DFT results

Rh4Cu [I4/m] was studied in r2SCAN, where its elastic constant (C11) equals 391 GPa, its elastic constant (C12) equals 179 GPa, its elastic constant (C13) equals 198 GPa, its elastic constant (C33) equals 369 GPa, its elastic constant (C44) equals 156 GPa and its elastic constant (C66) equals 140 GPa.